crystal & system & functional & remark & zero-point correction to the forward barrier (with hydrogen) [eV] & zero-point correction to the forward barrier (with deuterium) [eV] & zero-point correction to the reverse barrier (with hydrogen) [eV] & zero-point correction to the reverse barrier (with deuterium) [eV] & zero-point correction to the reaction energy (with hydrogen) [eV] & zero-point correction to the reaction energy (with deuterium) [eV] \\
\hline
oxygen vacancy near the a-SiO2/a-InGaZnO4 interface (model 2) & 2.1 Å into the amorphous InGaZnO4 from interface 2, total charge +1, reaction: H in the O vacancy → the vacancy + H on a nearby anion & DFT (r2SCAN) & one path at one site in one model; an end point may not be fully relaxed; may include a change elsewhere in the stack; the reactants have a lower arrangement; the end differs between HSE06 and r2SCAN; only H's modes are counted; not checked against measurements & -0.060 & -0.043 & -0.192 & -0.136 & 0.132 & 0.093 \\
Si dangling bond back-bonded to three C atoms near the SiO2/4H-SiC(11-20) interface & 0.8 Å into the 4H-SiC from interface 2, total charge 0, reaction: Si• + H2 → Si-H + H & DFT (r2SCAN) & one path at one site in one model; the H2 is bound to the site; only H's modes are counted; the same calculation in HSE06 missed its lab check & -0.110 & -0.078 & -0.048 & -0.034 & -0.062 & -0.044 \\
SiO2 on Si(001) & Si dangling bond (backed by three Si, a model of the Pb1 centre) near the interface, 0.6 Å into the Si from interface 2, total charge +1, reaction: Si-H → bare Si + H in a nearby bond & DFT (r2SCAN) & one path at one site in one model; only H's modes are counted; the same calculation in HSE06 missed its lab check & -0.066 & -0.047 & -0.065 & -0.046 & -0.002 & -0.001 \\
non-defect O atom near the interface of a-InGaZnO4 with an a-HfO2 overlayer & 0.9 Å into the amorphous InGaZnO4 from interface 2, total charge +1, reaction: O-H → H on another O, sought towards the channel's middle & DFT (r2SCAN) & one path at one site in one model; only H's modes are counted; not checked against measurements & -0.135 & -0.095 & -0.139 & -0.098 & 0.004 & 0.003 \\
SiO2 on biaxially strained Si0.75Ge0.25(001) (in-plane lattice constant of Si) & Si dangling bond (backed by two Si and one Ge, a centre of the Pb family) near the interface, 0.9 Å into the Si0.75Ge0.25 from interface 1, total charge 0, reaction: Si-H → bare Si + H in a nearby bond & DFT (r2SCAN) & one path at one site in one model; more than one step, with one saddle converged; the products have a lower arrangement; only H's modes are counted; the same calculation in HSE06 missed its lab check & -0.061 & -0.043 & -0.068 & -0.048 & 0.007 & 0.005 \\
near-interface N-Si2 dangling bond in the Si4O5N2/Si(001) system & 3.7 Å into the amorphous Si4O5N2 from interface 2, total charge 0, reaction: N-H → bare N + H on a nearby anion & DFT (r2SCAN) & one path at one site in one model; only H's modes are counted; not checked against measurements & -0.091 & -0.064 & -0.089 & -0.063 & -0.002 & -0.001 \\
dangling bond on a silicon atom with two Si and one O nearest neighbors, in the vicinity of the interface of the Si(001)/SiO2/HfO2 stack & 0.6 Å into the Si from interface 1, the upper (001) face of Si against SiO2, total charge +1, reaction: Si-H + H in a bond of the channel → bare Si + H2 & DFT (r2SCAN) & one path at one site in one model; the reactants have a lower arrangement; only H's modes are counted; the same calculation in HSE06 missed its lab check & -0.101 & -0.072 & -0.001 & -0.001 & -0.100 & -0.071 \\